First-principles data

| Compound | Space group | Method | Result |
|---|---|---|---|
| Ba2Pd4AgIn3 | P-4m2 | r2SCAN | N(EF) 0.48 per eV per atom |
| ScNi6Zn6 | #71 | r2SCAN | unscreened plasma frequency 4.02 eV; root mean square (RMS) electron velocity on the Fermi surface 4.11 ×10⁵ m/s; electrical resistivity times electron MFP 13.6 ×10⁻¹⁶ Ω m²; smallest principal plasma frequency 2.94 eV; ωp,max 5.41 eV; ρλ product along the best axis 8.20 ×10⁻¹⁶ Ω m² |